Crystal	Case	Theory	Remark	¹⁷O quadrupole coupling C_Q (eQV_zz/h) [MHz]	EFG asymmetry parameter η
low-density amorphous structure of InGaZnO4 at 4.75 grams per cubic centimetre	O atom (bonded to 1 Ga and 2 Zn at 1.82 to 1.91 Å), defect-free, quenched sample 8	r²SCAN	such values missed their lab check; a learned potential made the glass	4.62	0.83